* SrCaH4 (Pmn21), (100) surface, 7.5 Å film: PBE0@PBE EA 0.52 eV
* rock-salt NaH, (1 1 0) surface plane, 11.9 Å film: hybrid DFT (HSE06) EA 1.07 eV
* tetragonal SiTe$_{2}$ (I$\bar{4}$2d, #122), (1 1 0) surface plane, 20.0 Å film: DFT (r2SCAN) EA 4.52 eV
* rhombohedral SnCdSSe (R3m, #160), 2D sheet, 1 layer: rev-vdW-DF2 (remark: doubtful) EA 4.74 eV
* monoclinic WMoSeTe$_{3}$ (Pm, #6), 2D sheet, 2 layers: r²SCAN+rVV10 (remark: doubtful) EA 4.24 eV
* rhombohedral PbSb$_{2}$Te$_{4}$ (R$\bar{3}$m, #166), 2D sheet, 1 layer: hybrid DFT (HSE06) EA 4.23 eV
* In2AlP2As (Cm), (010) surface, 4.1 Å film: DFT-PBEsol EA 3.70 eV
* monoclinic Li$_{2}$CoTiO$_{4}$ (C2/m, #12), (0 1 0) surface plane, 5.9 Å film: hybrid DFT (HSE06) EA 2.61 eV